Task: estimate the MACE-MPA-0 (machine-learned potential) result for trigonal In3NPAs [No. 156].
Answer: compression modulus 71 GPa